1. Ca$_{2}$Rh$_{5}$B$_{2}$Bi (P4/mbm, no. 127): r2SCAN meta-GGA colour parameter L* 76, CIELAB a* 1, colour coordinate b* 7, CIE 1976 a,b chroma 7
2. Mg$_{7}$Ca$_{2}$Ba$_{3}$ (R-3m, no. 166): r2SCAN meta-GGA colour parameter L* 81, CIELAB a* 0.00, colour coordinate b* 0.00, CIE 1976 a,b chroma 1
3. Ca2Cu3AuSn4 (P-4m2): r2SCAN meta-GGA colour parameter L* 73, CIELAB a* 14, colour coordinate b* -3, CIE 1976 a,b chroma 14
4. In$_{4}$CuPd (P4/mmm, no. 123): r2SCAN meta-GGA colour parameter L* 86, CIELAB a* -2, colour coordinate b* -7, CIE 1976 a,b chroma 8